DFT results

formula; symmetry; case; method; remark; result
H3O⁺-assisted Si–O bond scission by HF in the gallium silicate cluster Si(OH)3-OGa(OH)2(H2O) in water; -; 3 extra explicit H2O, [preassociated etchant] = 1 M, associative mechanism; ωB97M-V/C-PCM//B3LYP-D4; "this method missed its lab check; includes the metal's uptake of water; the metal may hold too few waters; forms with a further bridge, which can be much lower, were left out"; "Gibbs free energy of the third intermediate (adduct) relative to the separated reactants at 25 °C -0.8 kJ mol⁻¹; ΔG(separated reactants → adduct Int4) at 25 °C -13.1 kJ mol⁻¹; G(TS5, Si–O cleavage) − G(separated reactants) at 25 °C 1.5 kJ mol⁻¹; free energy of the product complex with respect to the isolated reactants at 25 °C -23.1 kJ mol⁻¹"
gaseous Ti(NMe2)(OH)2⁻; -; singlet, anion of: (dimethylamido)dihydroxotitanium; PBE0-D3(BJ)//ωB97X-D3(BJ); a ground state's spin is unsure; electronic energy of the triplet state with respect to the singlet state -0.04 eV
the gas-phase dissociative ionization e⁻ + SiH3O → SiH3 + O⁺ + 2 e⁻; -; parent molecule: siloxy radical; CCSD(T)//ωB97X-D3(BJ); not checked against measurements; reaction threshold energy from thermochemistry at 0 K 18.01 eV
wurtzite GaN with substitutional Be on 12.5% of cations, charge-compensated by N vacancies on 4.17% of the N sublattice; -; zero stress, one Ga42Be6N46 special quasirandom structure (SQS), single-domain; r2SCAN meta-GGA; the same calculation in r2SCAN+rVV10 missed its lab check; "piezoelectric coefficient d33 2.5 pm/V; piezoelectric coefficient d31 -1.4 pm/V; piezoelectric coefficient d15 -2.9 pm/V; d33,f (clamped film, along c) 1.86 pm/V"
SiICH2CHCH2* on NiSi(010) (Ni/Si termination, cell with b < a < c); -; -; r2SCAN+rVV10//rev-vdW-DF2; the same calculation in rev-vdW-DF2 missed its lab check; formation energy (gas-phase reference states: CH4, SiH4, HI, H2) -0.40 eV
β-Si3N4; P63/m; Nb_Si center, lowest-energy configuration for each charge state; r2SCAN meta-GGA; not checked against measurements; "donor level (+/0) above Ev 2.05 eV; linear pressure coefficient of ε(+1/0) − E_VBM 9 meV/GPa; pressure coefficient of the (+1/0) transition level relative to the conduction band, as depth below the CBM 5 meV/GPa"
AlN; -; Va_N-Mg_Al associate, charge 0, atom: N with 3 Al at 1.84 to 1.85 Å and 1 Mg at 2.01 Å, 2.0 Å from the defect; PBEsol ΔSCF on r2SCAN geometries; such values missed their lab check; EB(N 1s) − EB(N 1s, perfect crystal) -0.67 eV
isolated Ar⁰–Hf⁰ atom pair; -; lowest state found, referenced to the free atoms; scalar-relativistic ωB97M-V; "not checked against measurements; lacks spin-orbit coupling, which matters here"; "pair potential V(r) at r = 2.8 Å 0.307 eV; pair potential V(r) at r = 3 Å 0.197 eV; pair potential V(r) at r = 3.25 Å 0.112 eV; pair potential V(r) at r = 3.5 Å 0.046 eV"
SiH2 transfer from adsorbed cyclo[CH(SiH2)CHCHCHCH] to the Si-terminated C49-TiSi2(021) surface (axes a < c < b) to leave adsorbed Cp; -; -; r2SCAN+rVV10//rev-vdW-DF2; the same calculation in rev-vdW-DF2 missed its lab check; forward activation barrier from the adsorbed reactant 0.82 eV
gaseous SiH2(nPr); -; name: dihydrido(propyl)silicon; binary-encounter-Bethe (BEB) theory on Hartree-Fock orbitals with an ωB97M-V threshold; not checked against measurements; "kiz (Maxwellian, Te = 2 eV) 4.8e-16 m³/s; kiz (Maxwellian, Te = 3 eV) 3.1e-15 m³/s; kiz (Maxwellian, Te = 5 eV) 1.8e-14 m³/s; kiz (Maxwellian, Te = 10 eV) 8.9e-14 m³/s"
aqueous cleavage of the Si-Si bond of SiH(OSiH3)(SiH3)-SiH3 (a cluster model of silicon's native oxide) by water; -; associative pathway in pure water, 3 extra explicit H2O; ωB97M-V/SMD//B3LYP-D4; this method missed its lab check; "Gibbs free energy barrier at 25 °C (largest rise from the reactants or any preceding minimum) 106.2 kJ mol⁻¹; log10 of the pseudo-first-order Eyring rate constant per bond in s⁻¹ at 25 °C in pure water -5.8"
amorphous SiO2 surface bearing 4.1 OH groups per nm²; -; "reaction C6H15OSi* + H* → C6H16OSi at a full inhibitor layer of butyl(dimethylamino)dimethylsilane (bound by SiMe2(nBu)(NMe2) + H* → SiC6H15* + C2H7N; 2.1 per nm²), 1.45 nm² supercell"; rev-vdW-DF2//r2SCAN+rVV10; "r2SCAN+rVV10 missed its lab check on layers' densities and losses; one patch of a glass that a learned potential made; the slab has a lower form"; "reaction energy before product desorption 1.82 eV; reaction energy ΔE, products fully separated 2.71 eV; desorption energy of the gaseous by-product 0.88 eV"